crystal & space group & case & method & ¹⁴N Fermi contact hyperfine constant [MHz] & dipolar hyperfine coupling T of ¹⁴N (A∥ = A$_{iso}$ + 2T) [MHz] & ¹⁴N NQCC [MHz] & asymmetry parameter of the electric-field-gradient (EFG) tensor & net unpaired spin inside the atomic Voronoi polyhedron [electrons] & s-orbital spin population in the atom's PAW sphere [electrons] \\
\hline
β-Si3N4 & P63/m & Mg on Si's site, charge 0, spin 1, about Cs symmetry, nucleus: N with 3 Si at 1.72 to 1.74 Å, 5.58 Å from the atom with the most spin, mean of 2 alike & HSE06 & 1.37 & 0.92 & -2.18 & 0.16 & 0.030 & 0.001 \\
sinoite (disilicon dinitride oxide) & - & (H$_{i}$–Al$_{Si}$) defect complex, charge +1, spin 1/2, about C1 symmetry, nucleus: N with 3 Si at 1.72 to 1.76 Å, 2.76 Å from the atom with the most spin & HSE06 & 4.78 & 2.89 & -2.05 & 0.19 & 0.051 & 0.002 \\